Simulation summary

r2SCAN+D4 run on CH₃F₂NOS [P1̄, no. 2], (100) biaxial strain, ε = +1% finished: computed smallest direct gap = 5.719 eV
r2SCAN+D3(BJ)-ATM run on C₆H₁₄N₂ [P2₁/c, no. 14] finished: mean electron effective mass = 1.19 m_e
TASK run on aluminium sulfide [I4₁md, no. 109], in the unit cell of Al₂Se₃ finished: computed smallest direct gap = 4.667 eV; vs experiment: unstrained Al2S3 (P61): band gap = 4.1 eV
DFT (PBEsol) run on magnesium pyrovanadate [C2/m, no. 12] finished: formation energy = -2.63 eV/atom; vs experiment: Mg2V2O7 (triclinic, P-1): formation enthalpy = -2835.9 kJ/mol, or -2.672 eV/atom (298 K)
B1WC run on C3H20N4S10 [Fmm2] finished: computed smallest direct gap = 2.552 eV
r2SCAN+D3(BJ) run on Bi₂Sb₄SeTe₈ [Cm, no. 8], (001) biaxial strain, ε = +3.6% finished: volume = 33.9 Å³/atom
HSE03+SOC run on BaCuSO [Pmmm], +1.5% uniaxial strain along [001] finished: density of states within about 0.2 eV of the Fermi level = 0.265 states/eV per atom, mean Fermi velocity = 5.847 10⁵ m/s, energy relative to the unstrained cell = 0.627 meV/atom, uniaxial stress, positive in tension = 0.695 GPa
DFT (r2SCAN) run on Ge4Si7C [P3m1], -1.5% biaxial strain in the (0001) plane finished: lattice constant a = 3.733 Å, lattice constant c = 18.76 Å, density = 3.661 g/cm³, mean distance to the nearest neighbour = 2.265 Å, shortest distance from C to its first shell of neighbours = 2.017 Å, longest distance from C to its first shell of neighbours = 2.222 Å
r2SCAN+rVV10 run on CoAsO4 [P2/m] finished: bulk modulus = 91 GPa
HSE06+D3 run on Ca₂Al₂Te₅ [P3̄m1, no. 164], (0001) biaxial strain, ε = +1.6% finished: lattice constant a = 4.398 Å, lattice constant c = 18.09 Å, density = 4.232 g/cm³, mean distance to the nearest neighbour = 2.763 Å, shortest distance from Te to its first shell of neighbours = 2.505 Å, longest distance from Te to its first shell of neighbours = 3.155 Å
DFT (r2SCAN) run on MnNi₂ [P2₁/m, no. 11], -1.5% uniaxial strain parallel to [100] (remark: doubtful: the cells may be in different spin or electronic states, so their differences needn't come from the stated change) finished: density of states within about 0.4 eV of the Fermi level = 1.063 states/eV per atom, spin polarisation near the Fermi level = -8.38 %, largest spin moment on one atom = 3.621 μB
PBEsol+DMFT run on cubic quadruple perovskite LaMn₇O₁₂ finished: largest lasting moment of a d shell in the paramagnet = 3.960 μB, largest instantaneous moment of a d shell = 4.038 μB
DFT (PBEsol) run on Fe3Al2 [Fdd2], -2.4% biaxial strain in the (010) plane, other dimensions held finished: density of states within about 0.2 eV of the Fermi level = 0.813 states/eV per atom, spin polarisation near the Fermi level = -28.30 %, largest spin moment on one atom = 1.932 μB, mean in-plane stress, positive in tension = -9.768 GPa
DFT (r2SCAN) run on MnMo [P4/nmm, no. 129], in the unit cell of MnCr finished: net magnetic moment = 0.70 μB/atom
r2SCAN+rVV10 run on TiMnTe₄ [C2/m, no. 12], pressure: 2 GPa finished: net magnetic moment = 0.57 μB/atom
DFT (PBEsol) run on sodium trichloride [R3̄m, no. 166], -0.5% uniaxial strain parallel to [11̄00] finished: volume = 29.2 Å³/atom